First-principles data

ZnMoO4 (C2/c) | r²SCAN+D3(BJ) | calculated electronic band gap 2.87 eV [expt.: ZnMoO4 (wolframite, P2/c): band gap = 3.22 eV]
Al1 In2 N1 P2 (P3m1, trigonal) | B1WC (remark: doubtful: the run may have ended in a false, metastable or unconverged electronic or spin state) | calculated smallest valence-to-conduction band gap at the same k-point 0.335 eV
In5 Ni4 Sn3 (P4̄3m, cubic) | r²SCAN | highest Γ-point phonon frequency of the simulation cell 197.5 1/cm
AgAl3As2Te2 (P-4m2), +0.8% biaxial strain in the (100) plane | PBEsol (remark: doubtful) | static dielectric constant κ 11.5